First-principles data

Task: estimate the CCSD(T)//ωB97X-D3(BJ) result for the gas-phase protolysis W(CH3)6 + HI → W(CH3)5I + CH4 (remark: the same calculation in ωB97M-V missed its lab check on transition metals' reaction enthalpies).
Answer: heat of reaction ΔH at 298 K -147.8 kJ/mol

Task: estimate the PW6B95-D3(BJ)//ωB97X-D3(BJ) result for the metathesis reaction MoH₂Cl₃ + SiH₄ → MoH₃Cl₂ + SiH₃Cl in the gas phase (remark: not checked against measurements).
Answer: heat of reaction ΔH at 298 K 18.5 kJ/mol

Q: What does ωB97M-V//ωB97X-D3(BJ) give for the metathesis reaction RuOF₄ + BCl₃ → RuOClF₃ + BCl₂F in the gas phase (remark: not checked against measurements)?
A: The heat of reaction ΔH at 298 K is -98.2 kJ/mol, the ΔGr at 1 bar and 100 °C is -105.6 kJ/mol, the ΔGr at 1 bar and 200 °C is -107.5 kJ/mol, the ΔGr at 1 bar and 300 °C is -109.3 kJ/mol and the ΔGr at 1 bar and 400 °C is -111.2 kJ/mol.

Q: What does ωB97M-V//ωB97X-D3(BJ) give for the gas-phase abstraction Ti(CH3CH(CH3)O)4 + OH → Ti(CH3CH(CH3)O)3(CH3C(CH3)O) + H2O (remark: this method missed its lab check on transition metals' reaction enthalpies)?
A: The heat of reaction ΔH at 298 K is -114.0 kJ/mol, the ΔGr at 1 bar and 100 °C is -120.0 kJ/mol, the ΔGr at 1 bar and 200 °C is -122.0 kJ/mol, the ΔGr at 1 bar and 300 °C is -124.1 kJ/mol and the ΔGr at 1 bar and 400 °C is -126.3 kJ/mol.